Computed values

Compound  Space group  System  Functional  Result
tetragonal Ag3InGa2Te6  I-4, tetragonal  -  HSE06+D3  calculated least direct gap 1.31 eV; calculated band gap with spin-orbit coupling 1.08 eV; density 6.15 g/cm³; energy above competing phases 1 meV/atom
cubic RuSi26C27  F-43m, cubic  -  DFT (r2SCAN)  volume 10 Å³ per atom
hexagonal Zr2Ti2GaC3  P6_3/mmc, hexagonal  He(i) defect  DFT (r2SCAN)  binding energy of one added He atom -2.32 eV; volume that one added He atom takes up 7.2 Å³; change of the cell's net moment with one He atom added 0.00 μB
monoclinic BaCrTeO6  C2, monoclinic  -  DFT (r2SCAN)  largest atomic moment 1.64 μB; magnetisation 0.00 T; lead of parallel spins over the best other order -4 meV per magnetic atom
orthorhombic Ti2NbC3  Pnma, orthorhombic  O in dilute solid solution  DFT (r2SCAN)  heat of solution of O on C's site -4.75 eV; heat of solution of O on C's site at saturation -0.02 eV; change of volume by one atom of O on C's site -0.1 Å³
tetragonal Nb5Te4  I4/m, tetragonal  -  DFT (LDA)  density 8.60 g/cm³; energy above competing phases -5 meV/atom; states at Fermi level 0.58 per eV per atom
zeta-Ta4C3  -  -  DFT (r2SCAN)  calculated band gap 0.0 eV
orthorhombic AgGe2Te3 (103) surface  Immm, orthorhombic  -  r2SCAN+rVV10  work function 4.9 eV